First-principles data

Crystal, System, Functional, Remark, Oxygen-17 quadrupolar coupling C_Q [MHz], Quadrupolar asymmetry parameter ηQ
InGaZnO4 with an amorphous structure, "O atom (bonded to 2 Ga and 1 Zn; 3.28 Å from the defect) at an O vacancy (charge 0; the missing O was bonded to 1 In and 2 Ga; nearest metals Ga at 1.6 Å, Ga at 1.8 Å, In at 2.3 Å, Zn at 2.9 Å and Zn at 3.0 Å)", DFT-r2SCAN, such values missed their lab check; a learned potential made the glass, 4.67, 0.08